{"compound": "amorphous-phase W36Si24N40", "system": "generated by melt quenching", "method": "PBEsol", "remark": "a learned potential made the glass", "volumetric mass density [g cm⁻³]": 10.3}